Relaxed structures from a DFT study of an adlayer of CH3O on Rh(100)

They can include metastable forms and reference structures, such as a clean host or a free molecule. Learned potentials proposed many of the starting structures, and made any amorphous part.

A slab (C8H24O8Rh80), relaxed in rev-vdW-DF2 with the first 48 atoms held:
120
Lattice="10.7803 0 0 0 10.7803 0 0 0 25" pbc="T T F"
Rh 0 0 6
Rh 2.695 0 6
Rh 5.39 0 6
Rh 8.085 0 6
Rh 0 2.695 6
Rh 2.695 2.695 6
Rh 5.39 2.695 6
Rh 8.085 2.695 6
Rh 0 5.39 6
Rh 2.695 5.39 6
Rh 5.39 5.39 6
Rh 8.085 5.39 6
Rh 0 8.085 6
Rh 2.695 8.085 6
Rh 5.39 8.085 6
Rh 8.085 8.085 6
Rh 1.347 1.347 7.906
Rh 4.043 1.347 7.906
Rh 6.738 1.347 7.906
Rh 9.433 1.347 7.906
Rh 1.347 4.043 7.906
Rh 4.043 4.043 7.906
Rh 6.738 4.043 7.906
Rh 9.433 4.043 7.906
Rh 1.347 6.738 7.906
Rh 4.043 6.738 7.906
Rh 6.738 6.738 7.906
Rh 9.433 6.738 7.906
Rh 1.347 9.433 7.906
Rh 4.043 9.433 7.906
Rh 6.738 9.433 7.906
Rh 9.433 9.433 7.906
Rh 0 0 9.811
Rh 2.695 0 9.811
Rh 5.39 0 9.811
Rh 8.085 0 9.811
Rh 0 2.695 9.811
Rh 2.695 2.695 9.811
Rh 5.39 2.695 9.811
Rh 8.085 2.695 9.811
Rh 0 5.39 9.811
Rh 2.695 5.39 9.811
Rh 5.39 5.39 9.811
Rh 8.085 5.39 9.811
Rh 0 8.085 9.811
Rh 2.695 8.085 9.811
Rh 5.39 8.085 9.811
Rh 8.085 8.085 9.811
Rh 4.074 1.333 11.725
Rh 6.75 1.311 11.731
Rh 1.311 1.36 11.731
Rh 9.419 1.379 11.725
Rh 1.379 4.029 11.725
Rh 4.055 4.006 11.731
Rh 6.724 4.074 11.725
Rh 9.396 4.055 11.731
Rh 1.36 6.701 11.731
Rh 9.464 6.724 11.725
Rh 4.029 6.77 11.725
Rh 6.701 6.75 11.731
Rh 4.006 9.445 11.731
Rh 6.77 9.419 11.725
Rh 9.445 9.396 11.731
Rh 1.333 9.464 11.725
Rh 0.013 0.015 13.593
Rh 5.405 0.013 13.593
Rh 8.068 -0.001 13.591
Rh -0.001 2.678 13.591
Rh 2.71 2.708 13.593
Rh 5.373 2.694 13.591
Rh 8.098 2.71 13.593
Rh 0.015 5.403 13.593
Rh 2.678 5.389 13.591
Rh 5.403 5.405 13.593
Rh 8.084 5.373 13.591
Rh 2.708 8.1 13.593
Rh 5.389 8.069 13.591
Rh 8.1 8.098 13.593
Rh 10.763 8.084 13.591
Rh 2.694 10.763 13.591
O 2.55 1.346 15.175
O 6.737 2.55 15.175
O 10.635 4.042 15.175
O 4.041 5.246 15.175
O 7.941 6.737 15.175
O 1.347 7.941 15.175
O 5.245 9.432 15.175
O 9.432 10.635 15.175
H 4.514 1.322 15.923
H 9.406 1.819 15.922
H 1.819 4.013 15.923
H 6.708 4.514 15.922
H 9.905 6.711 15.922
H 4.017 7.211 15.921
H 7.209 9.403 15.922
H 1.318 9.905 15.922
C 9.43 0.768 16.264
C 3.462 1.344 16.264
C 6.736 3.463 16.264
C 0.768 4.04 16.264
C 4.04 6.159 16.264
C 8.854 6.735 16.264
C 1.345 8.853 16.264
C 6.158 9.431 16.264
H 3.272 0.455 16.892
H 8.542 0.577 16.892
H 10.344 0.606 16.865
H 3.3 2.257 16.866
H 0.574 3.153 16.894
H 5.85 3.269 16.895
H 7.652 3.304 16.862
H 0.608 4.955 16.864
H 8.663 5.846 16.892
H 3.15 5.97 16.891
H 4.952 5.997 16.866
H 8.692 7.648 16.866
H 5.965 8.545 16.894
H 0.459 8.66 16.894
H 2.26 8.694 16.863
H 5.999 10.346 16.863

A slab (C8H24O8Rh80), relaxed in rev-vdW-DF2 with the first 48 atoms held:
120
Lattice="10.7803 0 0 0 10.7803 0 0 0 25" pbc="T T F"
Rh 0 0 6
Rh 2.695 0 6
Rh 5.39 0 6
Rh 8.085 0 6
Rh 0 2.695 6
Rh 2.695 2.695 6
Rh 5.39 2.695 6
Rh 8.085 2.695 6
Rh 0 5.39 6
Rh 2.695 5.39 6
Rh 5.39 5.39 6
Rh 8.085 5.39 6
Rh 0 8.085 6
Rh 2.695 8.085 6
Rh 5.39 8.085 6
Rh 8.085 8.085 6
Rh 1.347 1.347 7.906
Rh 4.043 1.347 7.906
Rh 6.738 1.347 7.906
Rh 9.433 1.347 7.906
Rh 1.347 4.043 7.906
Rh 4.043 4.043 7.906
Rh 6.738 4.043 7.906
Rh 9.433 4.043 7.906
Rh 1.347 6.738 7.906
Rh 4.043 6.738 7.906
Rh 6.738 6.738 7.906
Rh 9.433 6.738 7.906
Rh 1.347 9.433 7.906
Rh 4.043 9.433 7.906
Rh 6.738 9.433 7.906
Rh 9.433 9.433 7.906
Rh 0 0 9.811
Rh 2.695 0 9.811
Rh 5.39 0 9.811
Rh 8.085 0 9.811
Rh 0 2.695 9.811
Rh 2.695 2.695 9.811
Rh 5.39 2.695 9.811
Rh 8.085 2.695 9.811
Rh 0 5.39 9.811
Rh 2.695 5.39 9.811
Rh 5.39 5.39 9.811
Rh 8.085 5.39 9.811
Rh 0 8.085 9.811
Rh 2.695 8.085 9.811
Rh 5.39 8.085 9.811
Rh 8.085 8.085 9.811
Rh 4.074 1.333 11.725
Rh 6.75 1.311 11.731
Rh 1.311 1.36 11.731
Rh 9.418 1.379 11.725
Rh 1.379 4.028 11.725
Rh 4.055 4.006 11.731
Rh 6.723 4.074 11.725
Rh 9.396 4.055 11.731
Rh 1.36 6.701 11.731
Rh 9.464 6.723 11.725
Rh 4.028 6.769 11.725
Rh 6.701 6.75 11.731
Rh 4.006 9.445 11.731
Rh 6.769 9.418 11.725
Rh 9.445 9.396 11.731
Rh 1.333 9.464 11.725
Rh 0.013 0.014 13.593
Rh 5.404 0.013 13.593
Rh 2.709 2.708 13.593
Rh 5.373 2.693 13.592
Rh 8.098 2.709 13.593
Rh 10.779 2.678 13.592
Rh 0.014 5.403 13.593
Rh 2.678 5.389 13.592
Rh 5.403 5.404 13.593
Rh 8.084 5.373 13.591
Rh 2.708 8.099 13.593
Rh 5.389 8.068 13.592
Rh 8.099 8.098 13.594
Rh 10.763 8.084 13.592
Rh 2.694 10.763 13.592
Rh 8.068 10.779 13.592
O 2.546 1.347 15.174
O 6.737 2.546 15.174
O 10.632 4.042 15.174
O 4.041 5.241 15.174
O 7.937 6.735 15.174
O 1.347 7.937 15.175
O 5.241 9.431 15.174
O 9.431 10.631 15.174
H 4.509 1.318 15.927
H 9.404 1.812 15.928
H 1.813 4.015 15.928
H 6.708 4.508 15.928
H 9.899 6.723 15.927
H 4.014 7.203 15.928
H 7.203 9.401 15.928
H 1.317 9.899 15.926
C 9.431 0.759 16.267
C 3.456 1.346 16.266
C 6.736 3.455 16.266
C 0.761 4.041 16.266
C 4.041 6.15 16.266
C 8.846 6.731 16.266
C 1.347 8.847 16.266
C 6.151 9.43 16.266
H 3.26 0.46 16.896
H 8.544 0.564 16.896
H 10.345 0.598 16.866
H 3.296 2.261 16.864
H 0.566 3.153 16.895
H 5.85 3.259 16.897
H 7.651 3.294 16.865
H 0.598 4.955 16.866
H 8.663 5.834 16.884
H 3.155 5.955 16.896
H 4.956 5.989 16.865
H 8.673 7.636 16.877
H 5.954 8.544 16.897
H 0.463 8.65 16.898
H 2.264 8.688 16.862
H 5.991 10.345 16.864

A slab (C9H27O9Rh80), relaxed in rev-vdW-DF2 with the first 48 atoms held:
125
Lattice="10.7803 0 0 0 10.7803 0 0 0 25" pbc="T T F"
Rh 0 0 6
Rh 2.695 0 6
Rh 5.39 0 6
Rh 8.085 0 6
Rh 0 2.695 6
Rh 2.695 2.695 6
Rh 5.39 2.695 6
Rh 8.085 2.695 6
Rh 0 5.39 6
Rh 2.695 5.39 6
Rh 5.39 5.39 6
Rh 8.085 5.39 6
Rh 0 8.085 6
Rh 2.695 8.085 6
Rh 5.39 8.085 6
Rh 8.085 8.085 6
Rh 1.347 1.347 7.906
Rh 4.043 1.347 7.906
Rh 6.738 1.347 7.906
Rh 9.433 1.347 7.906
Rh 1.347 4.043 7.906
Rh 4.043 4.043 7.906
Rh 6.738 4.043 7.906
Rh 9.433 4.043 7.906
Rh 1.347 6.738 7.906
Rh 4.043 6.738 7.906
Rh 6.738 6.738 7.906
Rh 9.433 6.738 7.906
Rh 1.347 9.433 7.906
Rh 4.043 9.433 7.906
Rh 6.738 9.433 7.906
Rh 9.433 9.433 7.906
Rh 0 0 9.811
Rh 2.695 0 9.811
Rh 5.39 0 9.811
Rh 8.085 0 9.811
Rh 0 2.695 9.811
Rh 2.695 2.695 9.811
Rh 5.39 2.695 9.811
Rh 8.085 2.695 9.811
Rh 0 5.39 9.811
Rh 2.695 5.39 9.811
Rh 5.39 5.39 9.811
Rh 8.085 5.39 9.811
Rh 0 8.085 9.811
Rh 2.695 8.085 9.811
Rh 5.39 8.085 9.811
Rh 8.085 8.085 9.811
Rh 6.736 1.319 11.738
Rh 1.385 4.023 11.725
Rh 4.067 4.022 11.715
Rh 6.707 4.046 11.749
Rh 9.394 4.048 11.723
Rh 1.351 6.69 11.723
Rh 6.702 6.746 11.716
Rh 9.451 6.726 11.705
Rh 4.032 6.768 11.706
Rh 1.318 9.448 11.709
Rh 4.005 9.431 11.716
Rh 6.773 9.427 11.713
Rh 9.458 9.409 11.749
Rh 4.059 1.326 11.755
Rh 1.322 1.372 11.753
Rh 9.442 1.361 11.753
Rh 2.74 10.773 13.546
Rh 0.007 2.696 13.615
Rh 2.658 2.711 13.595
Rh 8.127 2.702 13.57
Rh 2.671 5.386 13.584
Rh 5.417 5.422 13.582
Rh 8.081 5.387 13.577
Rh 10.773 5.394 13.579
Rh 2.705 8.084 13.566
Rh 5.389 8.069 13.578
Rh 8.089 8.099 13.581
Rh 10.746 8.057 13.577
Rh 5.405 10.769 13.582
Rh 8.043 10.777 13.579
Rh 10.752 0.021 13.745
Rh 5.418 2.701 13.735
O 1.321 7.614 15.1
O 1.511 10.548 15.146
O 3.957 2.237 15.152
O 6.957 2.637 15.242
O 10.548 4.08 15.2
O 4.067 5.35 15.152
O 7.869 6.766 15.172
O 5.177 9.421 15.169
O 9.239 10.571 15.239
H 3.962 7.312 15.89
H 1.707 4.194 15.998
H 6.725 4.576 16.016
H 9.804 6.622 15.958
H 7.11 9.379 15.991
H 1.496 1.615 16.108
H 9.579 1.654 16.147
C 4.104 6.271 16.231
C 1.666 0.546 16.314
C 9.11 0.675 16.348
C 7.195 3.606 16.259
C 0.647 4.19 16.309
C 8.764 6.816 16.272
C 6.049 9.443 16.291
H 8.283 3.766 16.363
C 1.246 8.112 16.429
C 4.102 2.686 16.489
H 4.473 3.718 16.531
H 0.397 8.803 16.549
H 8.043 0.846 16.564
H 2.69 0.407 16.697
H 5.085 6.197 16.736
H 8.714 7.816 16.739
H 2.174 8.638 16.701
H 0.431 5.128 16.85
H 5.886 10.383 16.849
H 5.811 8.588 16.95
H 4.808 2.011 17.005
H 3.131 2.643 17.007
H 0.47 3.344 17
H 3.306 6.012 16.951
H 8.465 6.057 17.018
H 0.95 0.202 17.08
H 1.109 7.255 17.116
H 9.587 0.208 17.228
H 6.792 3.23 17.216

A slab (C9H27O9Rh80), relaxed in rev-vdW-DF2 with the first 48 atoms held:
125
Lattice="10.7803 0 0 0 10.7803 0 0 0 25" pbc="T T F"
Rh 0 0 6
Rh 2.695 0 6
Rh 5.39 0 6
Rh 8.085 0 6
Rh 0 2.695 6
Rh 2.695 2.695 6
Rh 5.39 2.695 6
Rh 8.085 2.695 6
Rh 0 5.39 6
Rh 2.695 5.39 6
Rh 5.39 5.39 6
Rh 8.085 5.39 6
Rh 0 8.085 6
Rh 2.695 8.085 6
Rh 5.39 8.085 6
Rh 8.085 8.085 6
Rh 1.347 1.347 7.906
Rh 4.043 1.347 7.906
Rh 6.738 1.347 7.906
Rh 9.433 1.347 7.906
Rh 1.347 4.043 7.906
Rh 4.043 4.043 7.906
Rh 6.738 4.043 7.906
Rh 9.433 4.043 7.906
Rh 1.347 6.738 7.906
Rh 4.043 6.738 7.906
Rh 6.738 6.738 7.906
Rh 9.433 6.738 7.906
Rh 1.347 9.433 7.906
Rh 4.043 9.433 7.906
Rh 6.738 9.433 7.906
Rh 9.433 9.433 7.906
Rh 0 0 9.811
Rh 2.695 0 9.811
Rh 5.39 0 9.811
Rh 8.085 0 9.811
Rh 0 2.695 9.811
Rh 2.695 2.695 9.811
Rh 5.39 2.695 9.811
Rh 8.085 2.695 9.811
Rh 0 5.39 9.811
Rh 2.695 5.39 9.811
Rh 5.39 5.39 9.811
Rh 8.085 5.39 9.811
Rh 0 8.085 9.811
Rh 2.695 8.085 9.811
Rh 5.39 8.085 9.811
Rh 8.085 8.085 9.811
Rh 1.367 1.32 11.701
Rh 6.728 1.364 11.702
Rh 9.463 1.365 11.702
Rh 4.027 4.045 11.731
Rh 6.733 4.027 11.73
Rh 9.449 4.036 11.692
Rh 1.349 4.083 11.717
Rh 6.754 6.733 11.747
Rh 1.325 6.764 11.749
Rh 9.407 6.751 11.712
Rh 4.06 9.423 11.745
Rh 9.409 9.424 11.708
Rh 6.751 9.462 11.741
Rh 4.026 1.366 11.753
Rh 4.061 6.756 11.756
Rh 1.336 9.41 11.761
Rh 8.092 2.706 13.501
Rh 0.01 0.007 13.555
Rh 2.697 0.038 13.582
Rh 8.06 0.025 13.553
Rh 0.001 2.703 13.58
Rh 2.715 2.698 13.574
Rh 0.016 5.374 13.582
Rh 2.695 5.356 13.569
Rh 5.39 5.422 13.579
Rh 8.056 5.365 13.577
Rh 0.018 8.068 13.577
Rh 5.366 8.09 13.581
Rh 5.402 10.755 13.568
Rh 5.402 2.693 13.728
Rh 2.682 8.073 13.748
Rh 8.075 8.073 13.766
O 9.406 0.755 15.009
O 5.177 1.189 15.216
O 1.396 2.942 15.167
O 5.615 4.178 15.223
O 9.387 5.33 15.163
O 2.886 6.55 15.237
O 9.585 8.507 15.166
O 2.49 9.59 15.231
O 6.554 8.258 15.253
H 9.288 3.305 15.706
H 0.901 6.322 15.871
H 1.366 1.001 15.965
H 3.658 3.982 15.953
H 4.452 9.483 15.975
H 6.984 1.724 16.127
H 6.81 6.342 16.08
C 9.31 4.322 16.155
C 6.106 1.072 16.285
C 1.49 2.055 16.271
C 4.687 4.179 16.3
C 1.928 6.376 16.27
C 6.368 7.326 16.315
C 3.414 9.64 16.311
H 6.449 0.026 16.371
C 9.388 0.39 16.385
H 9.604 6.907 16.513
H 5.287 7.193 16.493
C 9.682 8.003 16.488
H 8.566 10.473 16.596
H 2.483 2.166 16.744
H 8.389 4.465 16.75
H 10.337 10.692 16.67
H 10.195 4.392 16.816
H 4.706 5.163 16.797
H 2.146 5.434 16.805
H 3.346 10.628 16.798
H 10.649 8.322 16.912
H 9.248 1.302 16.994
H 0.713 2.317 17.011
H 4.984 3.406 17.028
H 1.994 7.216 16.983
H 3.15 8.86 17.047
H 8.874 8.44 17.097
H 5.606 1.359 17.229
H 6.832 7.73 17.233

A slab (C9H27O9Rh80), relaxed in rev-vdW-DF2 with the first 48 atoms held:
125
Lattice="10.7803 0 0 0 10.7803 0 0 0 25" pbc="T T F"
Rh 0 0 6
Rh 2.695 0 6
Rh 5.39 0 6
Rh 8.085 0 6
Rh 0 2.695 6
Rh 2.695 2.695 6
Rh 5.39 2.695 6
Rh 8.085 2.695 6
Rh 0 5.39 6
Rh 2.695 5.39 6
Rh 5.39 5.39 6
Rh 8.085 5.39 6
Rh 0 8.085 6
Rh 2.695 8.085 6
Rh 5.39 8.085 6
Rh 8.085 8.085 6
Rh 1.347 1.347 7.906
Rh 4.043 1.347 7.906
Rh 6.738 1.347 7.906
Rh 9.433 1.347 7.906
Rh 1.347 4.043 7.906
Rh 4.043 4.043 7.906
Rh 6.738 4.043 7.906
Rh 9.433 4.043 7.906
Rh 1.347 6.738 7.906
Rh 4.043 6.738 7.906
Rh 6.738 6.738 7.906
Rh 9.433 6.738 7.906
Rh 1.347 9.433 7.906
Rh 4.043 9.433 7.906
Rh 6.738 9.433 7.906
Rh 9.433 9.433 7.906
Rh 0 0 9.811
Rh 2.695 0 9.811
Rh 5.39 0 9.811
Rh 8.085 0 9.811
Rh 0 2.695 9.811
Rh 2.695 2.695 9.811
Rh 5.39 2.695 9.811
Rh 8.085 2.695 9.811
Rh 0 5.39 9.811
Rh 2.695 5.39 9.811
Rh 5.39 5.39 9.811
Rh 8.085 5.39 9.811
Rh 0 8.085 9.811
Rh 2.695 8.085 9.811
Rh 5.39 8.085 9.811
Rh 8.085 8.085 9.811
Rh 4.043 1.325 11.707
Rh 1.326 1.363 11.738
Rh 6.759 1.363 11.738
Rh 1.364 4.031 11.702
Rh 6.721 4.031 11.702
Rh 4.043 4.05 11.698
Rh 9.433 4.068 11.723
Rh 4.043 6.72 11.714
Rh 9.433 6.722 11.729
Rh 1.338 6.761 11.722
Rh 6.747 6.76 11.722
Rh 4.043 9.441 11.707
Rh 9.433 9.445 11.742
Rh 9.433 1.315 11.751
Rh 1.322 9.439 11.758
Rh 6.764 9.438 11.758
Rh 2.76 0.005 13.574
Rh 5.325 0.005 13.574
Rh 0.031 2.713 13.555
Rh 2.671 2.702 13.578
Rh 5.415 2.702 13.578
Rh 8.054 2.713 13.555
Rh 0.004 5.43 13.614
Rh 2.743 5.387 13.57
Rh 5.342 5.387 13.57
Rh 8.081 5.429 13.614
Rh 0.058 8.06 13.606
Rh 2.675 8.088 13.593
Rh 5.41 8.088 13.593
Rh 8.028 8.06 13.606
Rh 0.034 0.005 13.735
Rh 8.051 0.005 13.735
O 9.432 3.593 14.914
O 4.043 2.575 15.149
O 9.433 8.15 15.118
O 9.433 0.43 15.239
O 1.448 5.211 15.176
O 6.638 5.211 15.176
O 4.043 7.94 15.167
O 1.549 10.661 15.23
O 6.535 10.661 15.23
H 1.401 1.886 15.849
H 4.043 4.551 15.824
H 6.686 1.885 15.85
H 4.042 9.894 15.922
H 1.479 7.148 15.974
H 6.607 7.148 15.974
H 9.434 6.286 16.067
C 1.667 0.881 16.236
C 6.417 0.88 16.237
C 4.043 3.513 16.208
C 9.433 3.41 16.326
C 1.639 6.092 16.27
C 6.447 6.092 16.27
C 9.433 7.369 16.293
C 4.043 8.843 16.26
C 9.432 10.515 16.483
H 2.711 0.915 16.59
H 5.373 0.915 16.588
H 9.435 2.34 16.57
H 2.671 5.999 16.649
H 5.416 5.999 16.65
H 8.54 9.882 16.574
H 10.325 9.882 16.575
H 8.529 3.883 16.747
H 10.335 3.887 16.747
H 3.139 3.365 16.828
H 4.945 3.365 16.829
H 8.541 7.615 16.891
H 10.325 7.615 16.891
H 3.14 8.667 16.873
H 4.945 8.667 16.873
H 1.007 0.629 17.083
H 7.075 0.627 17.084
H 0.935 5.821 17.077
H 7.151 5.821 17.077
H 9.432 0.48 17.301

A slab (C9H27O9Rh80), relaxed in rev-vdW-DF2 with the first 48 atoms held:
125
Lattice="10.7803 0 0 0 10.7803 0 0 0 25" pbc="T T F"
Rh 0 0 6
Rh 2.695 0 6
Rh 5.39 0 6
Rh 8.085 0 6
Rh 0 2.695 6
Rh 2.695 2.695 6
Rh 5.39 2.695 6
Rh 8.085 2.695 6
Rh 0 5.39 6
Rh 2.695 5.39 6
Rh 5.39 5.39 6
Rh 8.085 5.39 6
Rh 0 8.085 6
Rh 2.695 8.085 6
Rh 5.39 8.085 6
Rh 8.085 8.085 6
Rh 1.347 1.347 7.906
Rh 4.043 1.347 7.906
Rh 6.738 1.347 7.906
Rh 9.433 1.347 7.906
Rh 1.347 4.043 7.906
Rh 4.043 4.043 7.906
Rh 6.738 4.043 7.906
Rh 9.433 4.043 7.906
Rh 1.347 6.738 7.906
Rh 4.043 6.738 7.906
Rh 6.738 6.738 7.906
Rh 9.433 6.738 7.906
Rh 1.347 9.433 7.906
Rh 4.043 9.433 7.906
Rh 6.738 9.433 7.906
Rh 9.433 9.433 7.906
Rh 0 0 9.811
Rh 2.695 0 9.811
Rh 5.39 0 9.811
Rh 8.085 0 9.811
Rh 0 2.695 9.811
Rh 2.695 2.695 9.811
Rh 5.39 2.695 9.811
Rh 8.085 2.695 9.811
Rh 0 5.39 9.811
Rh 2.695 5.39 9.811
Rh 5.39 5.39 9.811
Rh 8.085 5.39 9.811
Rh 0 8.085 9.811
Rh 2.695 8.085 9.811
Rh 5.39 8.085 9.811
Rh 8.085 8.085 9.811
Rh 1.322 1.336 11.75
Rh 4.043 1.331 11.705
Rh 6.764 1.336 11.749
Rh 9.433 1.329 11.745
Rh 1.339 4.017 11.719
Rh 4.043 4.049 11.694
Rh 6.747 4.017 11.719
Rh 9.433 4.053 11.712
Rh 4.043 6.722 11.715
Rh 9.433 6.71 11.735
Rh 1.362 6.751 11.702
Rh 6.723 6.751 11.702
Rh 1.33 9.411 11.745
Rh 4.042 9.45 11.714
Rh 6.755 9.41 11.745
Rh 9.433 9.458 11.754
Rh 2.76 0.003 13.58
Rh 5.325 0.003 13.579
Rh 0.04 2.717 13.599
Rh 2.672 2.708 13.575
Rh 5.414 2.708 13.574
Rh 8.045 2.716 13.6
Rh 0.001 5.372 13.597
Rh 2.741 5.394 13.567
Rh 5.344 5.394 13.567
Rh 8.085 5.372 13.597
Rh 0.036 8.061 13.572
Rh 2.671 8.088 13.597
Rh 5.413 8.088 13.596
Rh 8.049 8.061 13.572
Rh 0.048 0.021 13.737
Rh 8.037 0.021 13.736
O 9.433 7.292 15
O 4.045 2.624 15.146
O 9.432 10.25 15.149
O 9.434 2.675 15.162
O 1.437 5.171 15.161
O 6.649 5.171 15.16
O 4.042 7.911 15.166
O 6.52 10.749 15.249
O 1.564 10.755 15.251
H 4.043 4.612 15.797
H 9.431 4.662 15.831
H 1.475 1.985 15.862
H 6.64 1.971 15.879
H 1.392 7.127 15.916
H 6.694 7.126 15.916
H 4.046 9.861 15.935
C 1.738 0.977 16.244
C 6.344 0.967 16.246
C 4.048 3.577 16.191
C 9.437 3.623 16.216
C 1.538 6.078 16.244
C 6.548 6.077 16.244
C 4.042 8.807 16.266
C 9.433 7.604 16.388
H 5.282 1.007 16.536
H 9.426 1.036 16.533
C 9.43 10.718 16.487
H 2.795 0.994 16.558
H 2.541 6 16.699
H 5.546 6 16.699
H 8.537 8.182 16.658
H 10.328 8.184 16.657
H 3.148 3.434 16.817
H 4.954 3.438 16.808
H 8.537 3.473 16.841
H 10.344 3.478 16.831
H 3.137 8.629 16.875
H 4.942 8.624 16.88
H 0.778 5.818 17.002
H 7.308 5.817 17.002
H 9.435 6.663 16.966
H 8.54 10.315 16.994
H 10.321 10.32 16.994
H 1.108 0.746 17.118
H 6.948 0.713 17.133

A slab (C10H30O10Rh80), relaxed in rev-vdW-DF2 with the first 48 atoms held:
130
Lattice="10.7803 0 0 0 10.7803 0 0 0 25" pbc="T T F"
Rh 0 0 6
Rh 2.695 0 6
Rh 5.39 0 6
Rh 8.085 0 6
Rh 0 2.695 6
Rh 2.695 2.695 6
Rh 5.39 2.695 6
Rh 8.085 2.695 6
Rh 0 5.39 6
Rh 2.695 5.39 6
Rh 5.39 5.39 6
Rh 8.085 5.39 6
Rh 0 8.085 6
Rh 2.695 8.085 6
Rh 5.39 8.085 6
Rh 8.085 8.085 6
Rh 1.347 1.347 7.906
Rh 4.043 1.347 7.906
Rh 6.738 1.347 7.906
Rh 9.433 1.347 7.906
Rh 1.347 4.043 7.906
Rh 4.043 4.043 7.906
Rh 6.738 4.043 7.906
Rh 9.433 4.043 7.906
Rh 1.347 6.738 7.906
Rh 4.043 6.738 7.906
Rh 6.738 6.738 7.906
Rh 9.433 6.738 7.906
Rh 1.347 9.433 7.906
Rh 4.043 9.433 7.906
Rh 6.738 9.433 7.906
Rh 9.433 9.433 7.906
Rh 0 0 9.811
Rh 2.695 0 9.811
Rh 5.39 0 9.811
Rh 8.085 0 9.811
Rh 0 2.695 9.811
Rh 2.695 2.695 9.811
Rh 5.39 2.695 9.811
Rh 8.085 2.695 9.811
Rh 0 5.39 9.811
Rh 2.695 5.39 9.811
Rh 5.39 5.39 9.811
Rh 8.085 5.39 9.811
Rh 0 8.085 9.811
Rh 2.695 8.085 9.811
Rh 5.39 8.085 9.811
Rh 8.085 8.085 9.811
Rh 1.34 1.344 11.737
Rh 9.455 1.319 11.687
Rh 4.004 1.357 11.74
Rh 6.752 1.36 11.684
Rh 4.043 4.027 11.742
Rh 6.76 4.018 11.74
Rh 9.431 4.053 11.687
Rh 6.741 6.713 11.703
Rh 9.408 6.748 11.742
Rh 1.395 9.419 11.733
Rh 6.715 9.45 11.688
Rh 9.412 9.402 11.69
Rh 1.348 4.054 11.778
Rh 1.333 6.749 11.753
Rh 4.04 6.72 11.784
Rh 4.062 9.43 11.762
Rh 10.748 0.014 13.539
Rh 8.084 10.764 13.48
Rh 5.418 2.703 13.582
Rh 8.075 2.66 13.558
Rh 10.758 2.7 13.557
Rh 0.018 5.41 13.569
Rh 5.373 5.384 13.561
Rh 5.418 8.099 13.586
Rh 8.105 8.118 13.588
Rh 10.741 8.074 13.6
Rh 5.454 10.756 13.584
Rh 2.691 0.007 13.682
Rh 2.666 2.715 13.695
Rh 2.687 5.396 13.701
Rh 8.06 5.396 13.722
Rh 2.713 8.068 13.703
O 9.403 2.278 15.129
O 6.559 4.749 15.145
O 2.698 1.341 15.24
O 5.385 1.349 15.154
O 9.552 5.33 15.192
O 6.794 7.827 15.191
O 0.015 9.515 15.155
O 2.667 9.451 15.239
O 2.346 4.031 15.26
O 3.054 6.745 15.272
H 4.706 9.429 15.628
H 0.668 1.452 15.739
H 8.838 9.904 15.756
H 7.311 1.083 15.932
H 10.274 7.12 15.973
C 1.651 1.268 16.198
C 6.295 1.402 16.233
C 9.632 6.269 16.247
C 3.742 9.531 16.155
C 9.858 9.77 16.174
H 3.907 3.073 16.27
C 3.293 3.985 16.331
H 3.942 4.865 16.291
H 1.435 5.944 16.314
H 6.746 9.62 16.276
C 9.387 2.828 16.439
C 2.141 6.783 16.372
H 1.584 7.733 16.378
C 6.783 8.529 16.417
C 6.37 5.203 16.476
H 5.744 6.107 16.516
H 8.634 6.658 16.485
H 1.642 0.258 16.639
H 6.357 2.433 16.618
H 10.324 3.369 16.645
H 8.547 3.524 16.57
H 3.729 10.515 16.651
H 10.138 10.692 16.711
H 3.644 8.731 16.906
H 9.845 8.934 16.897
H 5.928 0.744 17.044
H 1.835 2.014 16.987
H 7.338 5.419 16.951
H 5.908 8.215 17.013
H 7.687 8.284 17
H 5.885 4.402 17.061
H 10.049 5.768 17.143
H 9.282 2 17.166
H 2.738 3.993 17.286
H 2.723 6.695 17.308
